{"compound": "LiBa3Os2O9", "space_group": "P63/mmc", "method": "r2SCAN meta-GGA", "states at the Fermi level per eV per atom of its element (Ba 5d)": 0.055, "states at the Fermi level per eV per atom of its element (Os 5d)": 0.97, "states at the Fermi level per eV per atom of its element (O 2p)": 0.25}
{"compound": "ordered Sc3AsTe0.5Se1.5", "space_group": "C2/m", "method": "r2SCAN meta-GGA", "states at the Fermi level per eV per atom of its element (Sc 3d)": 0.75, "states at the Fermi level per eV per atom of its element (As 4s)": 0.003, "states at the Fermi level per eV per atom of its element (As 4p)": 0.035, "states at the Fermi level per eV per atom of its element (Te 5s)": 0.004, "states at the Fermi level per eV per atom of its element (Te 5p)": 0.060, "states at the Fermi level per eV per atom of its element (Se 4p)": 0.045}
{"compound": "Zr3Se4", "space_group": "P6_3/m", "method": "r2SCAN+rVV10", "states at the Fermi level per eV per atom of its element (Zr 4d)": 0.44, "states at the Fermi level per eV per atom of its element (Se 4p)": 0.042}
{"compound": "LiAc3Fe2O9", "space_group": "P-3m1", "method": "r2SCAN+U", "states at the Fermi level per eV per atom of its element (Fe 3d)": 0.14, "states at the Fermi level per eV per atom of its element (Ac 6d)": 0.001, "states at the Fermi level per eV per atom of its element (Ac 5f)": 0.004, "states at the Fermi level per eV per atom of its element (O 2p)": 0.10}
{"compound": "ScPt6Cu", "space_group": "P4/mmm", "method": "r2SCAN meta-GGA", "states at the Fermi level per eV per atom of its element (Sc 3d)": 0.47, "states at the Fermi level per eV per atom of its element (Pt 5d)": 0.93, "states at the Fermi level per eV per atom of its element (Cu 3d)": 0.41}
{"compound": "La2MnCuN", "space_group": "P4/mmm", "method": "r2SCAN meta-GGA", "states at the Fermi level per eV per atom of its element (La 5d)": 1.03, "states at the Fermi level per eV per atom of its element (La 4f)": 0.11, "states at the Fermi level per eV per atom of its element (Mn 3d)": 0.46, "states at the Fermi level per eV per atom of its element (Cu 3d)": 0.17, "states at the Fermi level per eV per atom of its element (N 2p)": 0.059}
{"compound": "Ca3Pd4Ge2", "space_group": "C2/m", "method": "r2SCAN meta-GGA", "states at the Fermi level per eV per atom of its element (Ca 3d)": 0.21, "states at the Fermi level per eV per atom of its element (Pd 4d)": 0.22, "states at the Fermi level per eV per atom of its element (Ge 4s)": 0.042, "states at the Fermi level per eV per atom of its element (Ge 4p)": 0.59}
{"compound": "Ir2Zn2B", "space_group": "Cmcm", "method": "r2SCAN meta-GGA", "states at the Fermi level per eV per atom of its element (Ir 5d)": 0.37, "states at the Fermi level per eV per atom of its element (Zn 3d)": 0.011, "states at the Fermi level per eV per atom of its element (B 2p)": 0.12}
{"compound": "ScNb2Co9", "space_group": "R-3m", "method": "r2SCAN meta-GGA", "states at the Fermi level per eV per atom of its element (Sc 3d)": 0.65, "states at the Fermi level per eV per atom of its element (Nb 4d)": 0.96, "states at the Fermi level per eV per atom of its element (Co 3d)": 0.95}
{"compound": "Sr4AlSb4", "space_group": "P4_2/nmc", "method": "r2SCAN+rVV10", "states at the Fermi level per eV per atom of its element (Sr 4d)": 0.19, "states at the Fermi level per eV per atom of its element (Al 3p)": 0.010, "states at the Fermi level per eV per atom of its element (Sb 5s)": 0.005, "states at the Fermi level per eV per atom of its element (Sb 5p)": 0.96}
{"compound": "LaMg2Ge2", "space_group": "P4/mmm", "method": "r2SCAN meta-GGA", "states at the Fermi level per eV per atom of its element (La 5d)": 0.53, "states at the Fermi level per eV per atom of its element (La 4f)": 0.11, "states at the Fermi level per eV per atom of its element (Ge 4s)": 0.034, "states at the Fermi level per eV per atom of its element (Ge 4p)": 0.30}
{"compound": "TaNiRhPt", "space_group": "I-4m2", "method": "r2SCAN meta-GGA", "states at the Fermi level per eV per atom of its element (Ta 5d)": 0.48, "states at the Fermi level per eV per atom of its element (Ni 3d)": 1.02, "states at the Fermi level per eV per atom of its element (Rh 4d)": 0.57, "states at the Fermi level per eV per atom of its element (Pt 5d)": 0.31}
{"compound": "NiPt", "space_group": "P2/m", "method": "r2SCAN meta-GGA", "states at the Fermi level per eV per atom of its element (Ni 3d)": 0.71, "states at the Fermi level per eV per atom of its element (Pt 5d)": 0.47}
{"compound": "BaRh2Cu", "space_group": "R-3m", "method": "r2SCAN meta-GGA", "states at the Fermi level per eV per atom of its element (Ba 5d)": 0.11, "states at the Fermi level per eV per atom of its element (Rh 4d)": 1.45, "states at the Fermi level per eV per atom of its element (Cu 3d)": 0.24}
{"compound": "Ag6Au5Ga", "space_group": "Immm", "method": "r2SCAN meta-GGA", "states at the Fermi level per eV per atom of its element (Ag 4d)": 0.048, "states at the Fermi level per eV per atom of its element (Au 5d)": 0.081, "states at the Fermi level per eV per atom of its element (Ga 4s)": 0.15, "states at the Fermi level per eV per atom of its element (Ga 4p)": 0.50}
{"compound": "Ca3Mg2Al9", "space_group": "Immm", "method": "r2SCAN meta-GGA", "states at the Fermi level per eV per atom of its element (Ca 3d)": 0.40, "states at the Fermi level per eV per atom of its element (Al 3p)": 0.29}
{"compound": "Sr2Mg2Al15", "space_group": "R-3m", "method": "r2SCAN meta-GGA", "states at the Fermi level per eV per atom of its element (Sr 4d)": 0.30, "states at the Fermi level per eV per atom of its element (Al 3p)": 0.25}
{"compound": "Pd4Ag3Bi2", "space_group": "P-3m1", "method": "r2SCAN meta-GGA", "states at the Fermi level per eV per atom of its element (Pd 4d)": 0.26, "states at the Fermi level per eV per atom of its element (Ag 4d)": 0.050, "states at the Fermi level per eV per atom of its element (Bi 6s)": 0.053, "states at the Fermi level per eV per atom of its element (Bi 6p)": 0.50}
{"compound": "BaPdCuSi", "space_group": "R3m", "method": "r2SCAN meta-GGA", "states at the Fermi level per eV per atom of its element (Ba 5d)": 0.42, "states at the Fermi level per eV per atom of its element (Pd 4d)": 0.24, "states at the Fermi level per eV per atom of its element (Cu 3d)": 0.13, "states at the Fermi level per eV per atom of its element (Si 3p)": 0.53}
{"compound": "ordered K1.5Li0.5USe3", "space_group": "C2/m", "method": "r2SCAN+rVV10", "states at the Fermi level per eV per atom of its element (U 6d)": 0.057, "states at the Fermi level per eV per atom of its element (U 5f)": 0.95, "states at the Fermi level per eV per atom of its element (Se 4p)": 0.046}
{"compound": "Nb2Pd8Pt", "space_group": "C2/m", "method": "r2SCAN meta-GGA", "states at the Fermi level per eV per atom of its element (Nb 4d)": 1.12, "states at the Fermi level per eV per atom of its element (Pd 4d)": 0.37, "states at the Fermi level per eV per atom of its element (Pt 5d)": 0.42}
{"compound": "La3Bi2Se", "space_group": "P-3m1", "method": "r2SCAN+rVV10", "states at the Fermi level per eV per atom of its element (La 5d)": 0.50, "states at the Fermi level per eV per atom of its element (La 4f)": 0.097, "states at the Fermi level per eV per atom of its element (Bi 6s)": 0.003, "states at the Fermi level per eV per atom of its element (Bi 6p)": 0.096, "states at the Fermi level per eV per atom of its element (Se 4p)": 0.041}
{"compound": "Cr4ZnC2As", "space_group": "P-6m2", "method": "r2SCAN meta-GGA", "states at the Fermi level per eV per atom of its element (Cr 3d)": 0.48, "states at the Fermi level per eV per atom of its element (Zn 3d)": 0.004, "states at the Fermi level per eV per atom of its element (C 2p)": 0.12, "states at the Fermi level per eV per atom of its element (As 4s)": 0.037, "states at the Fermi level per eV per atom of its element (As 4p)": 0.27}
{"compound": "WCrCoIr", "space_group": "Pmmm", "method": "r2SCAN meta-GGA", "states at the Fermi level per eV per atom of its element (W 5d)": 0.55, "states at the Fermi level per eV per atom of its element (Cr 3d)": 0.93, "states at the Fermi level per eV per atom of its element (Co 3d)": 0.77, "states at the Fermi level per eV per atom of its element (Ir 5d)": 0.48}
{"compound": "YRh2Al9", "space_group": "I4_1/amd", "method": "r2SCAN meta-GGA", "states at the Fermi level per eV per atom of its element (Y 4d)": 0.56, "states at the Fermi level per eV per atom of its element (Rh 4d)": 0.24, "states at the Fermi level per eV per atom of its element (Al 3p)": 0.21}
{"compound": "PuTc2Ge2C", "space_group": "P4/mmm", "method": "r2SCAN meta-GGA", "states at the Fermi level per eV per atom of its element (Pu 6d)": 0.30, "states at the Fermi level per eV per atom of its element (Pu 5f)": 4.08, "states at the Fermi level per eV per atom of its element (Tc 4d)": 0.65, "states at the Fermi level per eV per atom of its element (Ge 4s)": 0.021, "states at the Fermi level per eV per atom of its element (Ge 4p)": 0.20, "states at the Fermi level per eV per atom of its element (C 2p)": 0.16}
{"compound": "Hf6CoBi2", "space_group": "P-62m", "method": "r2SCAN meta-GGA", "states at the Fermi level per eV per atom of its element (Hf 5d)": 0.63, "states at the Fermi level per eV per atom of its element (Co 3d)": 0.73, "states at the Fermi level per eV per atom of its element (Bi 6s)": 0.004, "states at the Fermi level per eV per atom of its element (Bi 6p)": 0.043}
{"compound": "VFe2Pd6", "space_group": "C2/m", "method": "r2SCAN meta-GGA", "states at the Fermi level per eV per atom of its element (V 3d)": 1.27, "states at the Fermi level per eV per atom of its element (Fe 3d)": 0.95, "states at the Fermi level per eV per atom of its element (Pd 4d)": 0.38}
{"compound": "YZrRu6B4", "space_group": "Pmmm", "method": "r2SCAN meta-GGA", "states at the Fermi level per eV per atom of its element (Y 4d)": 0.34, "states at the Fermi level per eV per atom of its element (Zr 4d)": 0.74, "states at the Fermi level per eV per atom of its element (Ru 4d)": 1.13, "states at the Fermi level per eV per atom of its element (B 2p)": 0.14}
{"compound": "UIr2Ge2", "space_group": "P4/nmm", "method": "r2SCAN meta-GGA", "states at the Fermi level per eV per atom of its element (U 6d)": 0.45, "states at the Fermi level per eV per atom of its element (U 5f)": 1.55, "states at the Fermi level per eV per atom of its element (Ir 5d)": 0.32, "states at the Fermi level per eV per atom of its element (Ge 4s)": 0.035, "states at the Fermi level per eV per atom of its element (Ge 4p)": 0.21}
{"compound": "Y3RhGa5", "space_group": "P-62m", "method": "r2SCAN meta-GGA", "states at the Fermi level per eV per atom of its element (Y 4d)": 0.36, "states at the Fermi level per eV per atom of its element (Rh 4d)": 0.27, "states at the Fermi level per eV per atom of its element (Ga 4s)": 0.020, "states at the Fermi level per eV per atom of its element (Ga 4p)": 0.20}
{"compound": "PtInS", "space_group": "Pmn2_1", "method": "r2SCAN meta-GGA", "states at the Fermi level per eV per atom of its element (Pt 5d)": 0.18, "states at the Fermi level per eV per atom of its element (In 5s)": 0.097, "states at the Fermi level per eV per atom of its element (In 5p)": 0.24, "states at the Fermi level per eV per atom of its element (S 3p)": 0.17}